K2PdC2 in P-3m1 by PBEsol -> CBM effective mass 0.36 mₑ
Al3 In1 P4 in P-4m2 by LDA (remark: doubtful) -> CBM effective mass 0.32 mₑ